HSE06@PBE gives InAlSb$_2$(110) (I$\bar{4}$2d, No. 122) (t$_{film}$ = 4.5 Å) a computed band gap of 1.79 eV.
DFT (r2SCAN) gives InSb(001) (Pa$\bar{3}$, No. 205) (t$_{film}$ = 4.0 Å) a computed band gap of 1.59 eV. Experiment gives bulk InSb (zincblende, F-43m) a band gap of 0.18 eV (298 K).
DFT (r2SCAN) predicts that AuIn$_2$Sn$_2$(010) (Fmm2, No. 42) (t$_{film}$ = 9.7 Å) has a computed band gap of 0.00 eV.
HSE06@PBE predicts that Cd$_6$S$_5$Se (P1, No. 1) has a computed band gap of 1.86 eV.
hybrid DFT (HSE06) predicts that SnGeO$_4$(100) (Cmmm, No. 65) (t$_{film}$ = 6.5 Å) has a computed band gap of 2.67 eV.
PBE+D3(BJ) predicts that Hf$_3$Zr$_2$S$_{10}$ (C2/m, No. 12) has a computed band gap of 0.75 eV.
r2SCAN+D3(BJ)-ATM+SOC gives a 2D sheet of Ti$_4$S$_4$TeSe$_3$ (P3m1, No. 156) (1-layer-thick film) a computed band gap of 0.00 eV.
DFT (PBEsol) gives a sheet of TiGeS2Se2 a computed band gap of 0.00 eV.